We ran SevenNet-l3i5 (machine-learned potential) on ordered BaZr0.5Ti0.5O3 in Fm-3m, No. 225 and found that its volume is 14.2 Å³ per atom. We ran DFT-r2SCAN on potassium gallium telluride (KGaTe2) in I4/mcm, No. 140 and found that its volume is 32.6 Å³ per atom. We ran MACE-MPA-0 (machine-learned potential) on ordered Ga0.2Al0.8P in I-4m2, No. 119 and found that its volume is 20.7 Å³ per atom. We ran DFT-PBEsol on sodium hexafluoroarsenate in R-3, No. 148 and found that its volume is 14.2 Å³ per atom. When HfCuGaAl in Pmmm is calculated with PET-OMAD-S (machine-learned potential), the volume is 15.5 Å³ per atom. We ran DFT-PBEsol on K5PS in P4/mmm, No. 123 and found that its volume is 31.0 Å³ per atom. We ran DFT-r2SCAN on lutetium palladium zinc oxide (Lu2PdZnO6) in R-3, No. 148 and found that its volume is 11.7 Å³ per atom. When La2CuAg in R3m is calculated with PET-OMat-S (machine-learned potential), the volume is 29.5 Å³ per atom. When L12 CrNi3 is calculated with DFT-HSE06 (remark: doubtful), the volume is 11.5 Å³ per atom. We ran SCAN+rVV10 on lithium barium sulfide (Li2BaS2) in I4/mmm, No. 139 and found that its volume is 20.0 Å³ per atom. We ran r²SCAN+SOC on lanthanum lutetium oxide (La3LuO6) in P3m1, No. 156 (5 GPa) and found that its volume is 14.9 Å³ per atom. When ordered BiSbSTe0.5Se1.5 in Cm, No. 8 is calculated with r²SCAN+D3(BJ), the volume is 28.2 Å³ per atom. We ran MS1 on ruthenium platinum oxide (RuPtO4) in Cmmm, No. 65 (under biaxial strain of -1.2% in the (001) plane) and found that its volume is 10.6 Å³ per atom. We ran GAM on intermetallic SrZrAg2Zn2 in P-3m1, No. 164 and found that its volume is 23.5 Å³ per atom. We ran DFT-r2SCAN on KNCO in R3m, No. 160 and found that its volume is 19.7 Å³ per atom. When ordered Mg0.75Hg0.25Te in P-43m, No. 215 (8 GPa) is calculated with PET-OMat-S (machine-learned potential), the volume is 29.8 Å³ per atom.